DFT results

r2SCAN gives zinc-blende Si0.5Ge0.5 (remark: doubtful) a mixing energy relative to Si and Ge in the Fd-3m structure of 22.53 meV per atom.